Crystal	Space group	System	Functional	Result
BaSb2	P21/m	(001)-plane biaxial strain: -1.5%	DFT (r2SCAN)	lattice constant a 5.139 Å; lattice constant b 4.345 Å; lattice constant c 9.781 Å; density 5.883 g/cm³; mean distance to the nearest neighbour 3.116 Å; shortest distance from Sb to its first shell of neighbours 2.892 Å
GeBiSbTe4	-	sheet	DFT-PBE	lattice constant a 4.332 Å; lattice constant b 7.525 Å; mean distance to the nearest neighbour 2.975 Å; height between the outermost atoms 11.01 Å